DFT results

1. PbK in P4/mmm: GGA-PBEsol (remark: doubtful: the cell and its end members may not have kept one structure) energy of mixing from K and Pb in the Fm-3m structure -50.55 meV/atom